Crystal; Space group; Theory; Difference between the lowest direct and fundamental band gaps (E_dir − Eg) in DD-r2SCANH [eV]
Ca2AlTaO6; P21/c; DD-r2SCANH with spin-orbit coupling; 0.09
Ag₄(SO₄)Se; P2₁3; DD-r2SCANH with spin-orbit coupling; 0.12
YIn₃S₆; P2₁/m; DD-r2SCANH with spin-orbit coupling; 0.19
Cd2SeS; I-42d; DD-r2SCANH with spin-orbit coupling; 0.00